[r2SCAN] GaZr2AsTeS (P-4m2): net magnetic moment = 0.00 μB/atom
[r2SCAN] orthorhombic Li2GeO3 (Cmc2_1): net magnetic moment = 0.00 μB/atom
[r2SCAN] Er5Ni2Ru4Sn4Si4Te2 (I4/mmm) (remark: 4f moments left out): net magnetic moment = 0.00 μB/atom
[r2SCAN] tetragonal Ba3Ge2Si2Se (I4cm): net magnetic moment = 0.00 μB/atom
[r2SCAN] trigonal Hf6C2N5 (P-3m1): net magnetic moment = 0.00 μB/atom
[r2SCAN] orthorhombic lanthanum nickel oxide (La4Ni3O10) (Cmce) (remark: the magnetic order is undecided): net magnetic moment = 0.24 μB/atom
[HSE06] orthorhombic CsZnScSeS2 (Cmc2_1): net magnetic moment = 0.00 μB/atom
[optB86b-vdW] triclinic CuAu7(SeO3)8 (P1): net magnetic moment = 0.00 μB/atom